Calculated properties

We ran RPA@r2SCAN on InB6As7 (space group R3) and found that its energy of formation is -0.03 eV/atom.